Simulation summary

orthorhombic ZrTiNi6 (Cmmm, no. 65) was studied in DFT (r2SCAN), where its average distance between Zr and its 12 nearest neighbours equals 2.601 angstrom.